Calculated properties

Calculations on BaPd2S3 in P41212 with r2SCAN yield a V/N of 23.9 Å3/atom.
With r2SCAN+U, we obtain for BLiO5V2 in P21/c, monoclinic an E above hull of 2 meV/atom and a mass density of 3.96 g/cm³.